First-principles data

Q: What does PBEsol give for BaS3 in Aea2 (+1.2% strain applied along the [010] axis)?
A: The min. optical phonon freq. at Γ (imag. as negative) is 47.07 cm⁻¹.

Task: estimate the HSE06 result for WRuCu2 in Amm2.
Answer: E_f 0.29 eV atom⁻¹

Q: What does r2SCAN give for CdTiRuIr in Imm2?
A: The density of states within about 0.4 eV of the Fermi energy is 0.800 states/eV per atom and the largest normal-mode wavenumber at the simulation cell's Brillouin-zone center is 226.7 cm⁻¹.

Task: estimate the PBEsol+D3(BJ) result for Ag2GeS2Te in Cmc21 ([010]–[001] shear strain: +3%).
Answer: theoretical band-gap energy 0.38 eV

Q: What does PBEsol give for Ag2PbCdCl6 in R3 (remark: without LO-TO splitting)?
A: The highest optical phonon frequency at Γ is 243 cm⁻¹.

Q: What does SevenNet-l3i5 (machine-learned potential) give for Sr2Mn2OSe2F2 in I4/mmm?
A: The VRH shear modulus G is 27.29 GPa, the VRH-averaged elastic modulus E is 71.72 GPa, the Poisson's ratio ν_H in the Hill approximation is 0.314, the longitudinal sound speed in the polycrystalline material is 4.562 km s⁻¹, the polycrystalline transverse sound velocity is 2.376 km s⁻¹ and the elastic-constant Debye temperature T_D is 296.8 K.

Task: estimate the PBEsol result for PdNi2InSb in P3m1 (under an applied pressure of 2.5 GPa).
Answer: atomic volume 15.8 A^3/atom

Q: What does PBEsol give for MnGa2Al6 in P-62m?
A: The compression modulus is 92 GPa.

Q: What does rSCAN give for CoNiCuAl2 in P3m1 ([0001]–[1-100] shear strain: +4.5%)?
A: The density of states within about 0.2 eV of the Fermi energy is 0.541 states/eV per atom.

Task: estimate the EAM (force field) result for TaMo8 in I4/mmm (under an applied pressure of 4.5 GPa).
Answer: min. optical phonon freq. at Γ (imag. as negative) 115.0 cm⁻¹

Q: What does HSE06 give for Y2GeSi2 in Immm?
A: The density of states within about 0.2 eV of the Fermi energy is 0.231 states/eV per atom, the VRH shear modulus G is 58.69 GPa, the VRH-averaged elastic modulus E is 142.4 GPa, the Poisson's ratio ν_H in the Hill approximation is 0.213, the longitudinal sound speed in the polycrystalline material is 5.708 km s⁻¹ and the polycrystalline transverse sound velocity is 3.445 km s⁻¹.

Q: What does PBEsol give for LaScOs in P4/nmm?
A: The min. optical phonon freq. at Γ (imag. as negative) is 67.91 cm⁻¹, the e-ph resistivity at 300 K (I ∥ ab) is 50.93 μΩ·cm, the phonon-induced electrical resistivity in the c direction at 300 K is 34.25 μΩ·cm, the λ_ep is 0.379 and the mean free path l_e of conduction electrons at 300 K is 4.797 nm.

Task: estimate the HSE06 result for CsBr2 in C2/m.
Answer: theoretical band-gap energy 2.77 eV

Q: What does PBEsol give for CdLa2VO6 in R-3?
A: The theoretical band-gap energy is 0.00 eV.

Q: What does HSE06 give for RuAl3 in Pmmn (at the lattice parameters of AgAl3)?
A: The theoretical band-gap energy is 0.00 eV.

Q: What does PBEsol give for GaAl2P3 in Imm2 (-1% strain applied along the [100] axis)?
A: The atomic volume is 20.2 A^3/atom.

Task: estimate the PBEsol result for CsICl2 in P63/mmc.
Answer: static dielectric constant ε_0 5.4

Q: What does HSE06 give for RuCoPbO6 in P312 (under an applied pressure of 2 GPa) (remark: doubtful)?
A: The theoretical band-gap energy is 1.12 eV.

Task: estimate the HSE06 result for TiPdAu in I4mm ((110) plane strained biaxially by -0.5%) (remark: without LO-TO splitting).
Answer: highest optical phonon frequency at Γ 221 cm⁻¹

Task: estimate the PBEsol result for La2CuNiSb2 in P-6m2.
Answer: atomic volume 23.5 A^3/atom

Task: estimate the PBEsol+SOC result for RbBaBi in P63/mmc.
Answer: theoretical band-gap energy 0.18 eV

Task: estimate the HSE06+D3 result for ordered In0.25Ga0.75Te0.75Se0.25 in P3m1 ((0001) plane strained biaxially by +0.75%).
Answer: atomic volume 31.1 A^3/atom

Q: What does r2SCAN give for Sc2C in P-3m1 ((0001) plane strained biaxially by +1%)?
A: The density of states within about 0.2 eV of the Fermi energy is 0.811 states/eV per atom, the ⟨v_F⟩ is 2.174 10⁵ m/s, the energy difference ΔE with respect to the unstrained lattice is 2.850 meV/atom and the average in-plane stress (tensile positive) is 2.441 GPa.

Q: What does HSE03 give for FePt2Ni in P4/mmm?
A: The theoretical band-gap energy is 0.00 eV.

Q: What does MACE-MPA-0 (machine-learned potential) give for RbLuO2 in P63/mmc?
A: The compression modulus is 83 GPa.

Q: What does optB88-vdW give for Nb4Rh4Bi3Sb in P-43m?
A: The magnetic moment is 0.00 Bohr magnetons per atom.

Q: What does r2SCAN give for CuAgSn in P4/nmm?
A: The density of states within about 0.2 eV of the Fermi energy is 0.372 states/eV per atom, the direction-averaged ω_p is 7.528 eV, the in-plane Drude plasma frequency is 7.844 eV, the Drude plasma energy ħω_p along the c axis is 6.853 eV, the ρ_0λ averaged over transport directions is 9.713 10⁻¹⁶ Ω m² and the ρλ figure of merit for basal-plane transport is 8.938 10⁻¹⁶ Ω m².

Q: What does TPSS give for Hf3ZrCN3 in P3m1?
A: The density of states within about 0.2 eV of the Fermi energy is 0.250 states/eV per atom.

Q: What does LDA give for IrWO5 in Amm2?
A: The density of states within about 0.2 eV of the Fermi energy is 0.242 states/eV per atom.

Task: estimate the r2SCAN result for MoSnPb in Ima2.
Answer: atomic volume 21.8 A^3/atom

Task: estimate the HSE06 result for NbPd2Zn3 in P4mm.
Answer: theoretical band-gap energy 0.00 eV

Task: estimate the r2SCAN+D3(BJ) result for ZrSn2Se6 in R-3.
Answer: atomic volume 26.5 A^3/atom